HSE06 hybrid DFT gives the (10-10) surface of Pt3Al2 (space group P63/mmc) (9.3 Å film) a mean density of states in a window of roughly ±0.2 eV centred on EF of 0.230 states/eV per atom. HSE06 hybrid DFT gives monoclinic Ti₃Nb₂C₅(100) surface (space group No. 12) (8.9 Å thick) a mean density of states in a window of roughly ±0.2 eV centred on EF of 0.233 states/eV per atom. GGA-PBEsol gives orthorhombic NiLa₅Te₂(010) surface (space group No. 55) (12.5 Å thick) a mean density of states in a window of roughly ±0.2 eV centred on EF of 1.289 states/eV per atom. vdW-DF3-opt2 gives trigonal Nb₆CN₂(10-10) surface (space group No. 162) (9.2 Å thick) a mean density of states in a window of roughly ±0.2 eV centred on EF of 0.696 states/eV per atom. HISS gives the (010) surface of AgAuS2 (space group C2/m) (5.4 Å film) a mean density of states in a window of roughly ±0.2 eV centred on EF of 0.548 states/eV per atom. GGA-PBEsol gives hexagonal Pt₂Te(0001) surface (space group No. 194) (8.7 Å thick) a mean density of states in a window of roughly ±0.2 eV centred on EF of 0.509 states/eV per atom. GGA-PBEsol predicts that cubic GaNiCoTi (space group No. 216) has a mean density of states in a window of roughly ±0.2 eV centred on EF of 0.924 states/eV per atom, an average band velocity magnitude at EF of 2.505 10⁵ m/s, a spin polarization near the Fermi level of -4.00 %, a Hill shear modulus of 54.79 GPa, a polycrystalline Young's modulus (Hill) of 150.3 GPa and an elastic modulus C11 of 219.0 GPa. WC predicts that hexagonal RuY₆Sb₂ (space group No. 189) has a mean density of states in a window of roughly ±0.2 eV centred on EF of 1.066 states/eV per atom.